hexagonal lanthanum bromide (space group P6₃/m), (0001) facet, film 20.0 angstroms in thickness
functional: DFT (PBEsol)
surface energy: 0.33 J/m2

LaCo2Zn5 (space group Immm), (010) surface, 3.6 Å film
functional: r2SCAN meta-GGA
surface energy: 1.31 J/m2

Ca₉In₄ (space group I4/m), (101) facet, film 9.8 angstroms in thickness
functional: PET-OMat-S (machine-learned potential)
surface energy: 0.47 J/m2

Rb₃CrH₆ (space group Fm-3m), (110) facet, film 9.3 angstroms in thickness
functional: DFT (PBEsol)
surface energy: 0.36 J/m2